Simulation summary

| Compound | Space group | Case | Functional | Remark | Result |
|---|---|---|---|---|---|
| Fe8Co2Si | No. 12 | - | DFT (r2SCAN) | - | density 7.80 g/cm³; energy above competing phases 53 meV/atom; cohesive energy 4.80 eV/atom; states at Fermi level 0.46 per eV per atom |
| CaSn4Te5 | R-3m | temperature: 900, bands: hse06, carriers: electrons, doping: 19 | AMSET without the carriers' screening of phonons (r²SCAN's bands fitted to HSE06's, with spin-orbit coupling) | - | mobility of electrons at 900 K by AMSET 25 cm²/(V s); mobility of electrons at 900 K by AMSET along the second-best axis 36 cm²/(V s); share of polar phonons in the pure crystal's scattering of electrons at 900 K 94 %; rate at which polar phonons scatter electrons in the pure crystal at 900 K 169.6 per ps; mobility with 10¹⁹ electrons per cm³ at 900 K by AMSET 23 cm²/(V s); conductivity with 10¹⁹ electrons per cm³ at 900 K by AMSET 40 S/cm |
| HgZn2Se3 | Cc | - | r²SCAN+rVV10 | - | free path beyond which half of the heat is carried at 300 K by the Boltzmann equation in r2SCAN 26.0 nm; share of the heat-carrying phonons' scattering that is by four-phonon collisions at 300 K by the Boltzmann equation in r2SCAN 27.7 % |
| MAX-phase V2GaC | - | - | DFT (r2SCAN) | - | ratio of the second-greatest to the greatest of the three principal plasma energies 1; share of sunlight that a flat surface absorbs 48 %; transmittance of daylight through a film 10 nm thick 20 %; plasmonic quality −ε1/ε2 at 633 nm 0.00; reflectance at 633 nm 48 %; contrast of the reflectance between polarisations at 633 nm 6 points |
| Sc2InC MAX phase | - | - | r²SCAN+rVV10 | - | volume 18.4 Å³ per atom |
| Ni4Sb3Te5 | R3 | - | r²SCAN+rVV10 | - | net moment 0.00 μB per atom |
| Sr2Pd4P3 | No. 119 | (001) face | DFT (r2SCAN) | - | surface energy 1.05 J/m² |
| kesterite-type copper zinc silicon sulfide | - | - | AMSET without the carriers' screening of phonons (r²SCAN's bands fitted to HSE06's, with spin-orbit coupling) | - | share of polar phonons in the pure crystal's scattering of electrons at 300 K 90 %; ratio of the best axis's peak power factor with electrons at 300 K by AMSET to the worst axis's at that doping 1.5; peak power factor with electrons at 300 K by AMSET along the best axis 6.3 μW/(cm K²); conductivity with 10¹⁹ electrons per cm³ at 300 K by AMSET 162 S/cm; mobility with 10¹⁹ electrons per cm³ at 300 K by AMSET 101 cm²/(V s) |
| AgHg2SbF6 | No. 162 | - | r²SCAN+rVV10 | - | energy of formation -1.82 eV per atom |
| TaVC | No. 156 | - | DFT (r2SCAN) | - | density 10.92 g/cm³; energy above competing phases 58 meV/atom; cohesive energy 7.32 eV/atom; states at Fermi level 0.30 per eV per atom |
| Lu(SeO3)F | P-1 | - | DFT (r2SCAN) | - | net moment 0.00 μB per atom |
| Hf5Al3N | P63/mcm | - | DFT (r2SCAN) | - | mean ε2 of the transitions between bands from 800 to 2500 nm 30.2; mean absorption of a small sphere in water from 700 to 1350 nm 4.9 μm² per μm³; mean absorption of a small sphere in water from 400 to 700 nm 16.2 μm² per μm³ |
| BaCdSbF | No. 129 | - | HSEsol | without LO-TO splitting | top optical phonon 234 cm⁻¹ |
| Ba2Zn2Ge3 | No. 12 | - | DFT (r2SCAN) | - | density 5.49 g/cm³; energy above competing phases 155 meV/atom; cohesive energy 3.07 eV/atom; states at Fermi level 0.36 per eV per atom |
| ordered Mg0.25Cd0.25Zn0.5Te | No. 121 | - | Boltzmann equation in r²SCAN+rVV10 | - | share of the lattice thermal conductivity that is tunnelling between modes at 300 K by the Boltzmann equation in r2SCAN 1.37 %; ratio of the lattice thermal conductivity in r2SCAN with dispersion forces at 300 K in the best direction to that in the worst 1.13; lattice thermal conductivity in r2SCAN with dispersion forces at 300 K in the worst direction 5.77 W/(m K); mean width of the phonons, as a share of their frequency, in r2SCAN with dispersion forces at 300 K 1.2 %; mean lattice thermal conductivity at 300 K by the Boltzmann equation in r2SCAN 6.28 W/(m K) |
| LiSbTeO6 | P-31c | - | strained cells' levels (r²SCAN, without spin-orbit coupling) | - | electrons' deformation potential 6.1 eV |
| RbMg4P3 | P4/mmm | - | r²SCAN+rVV10 | - | lattice thermal conductivity in its best direction at 300 K by the Boltzmann equation in r2SCAN 4.12 W/(m K) |
| Al2SiS | I-42d | (102) surface | DFT (r2SCAN) | - | surface energy 0.88 J/m² |
| Ag2MgGeO4 | Pc | no spin | DFT (r2SCAN) | - | volume 13.8 Å³ per atom |
| K4BeP2 | R-3m | - | HSE06+D3 | - | theoretical least direct gap 2.12 eV; density 1.80 g/cm³; energy above competing phases -34 meV/atom |
| ScV2O6 | No. 8 | - | r²SCANh | - | energy of formation -2.96 eV per atom |
| BaCaMg | No. 107 | - | DFT (r2SCAN) | the magnetic order is undecided | largest atomic moment 0.03 μB; magnetisation 0.01 T; size of the spin polarisation at Fermi level 21 %; lead of parallel spins over the best other order 2 meV per magnetic atom |
| MgBe2Te3 | Cc | - | derived from AMSET without the carriers' screening of phonons (r²SCAN's bands fitted to HSE06's, with spin-orbit coupling), and from the phonons' Boltzmann equation (r²SCAN+rVV10) | - | peak figure of merit with electrons at 900 K for the lattice scaled from 300 K 0.281 |
| Y2GeO5 (yttrium oxyorthogermanate) | No. 15 | - | DFT (r2SCAN) | - | bulk modulus 84 GPa |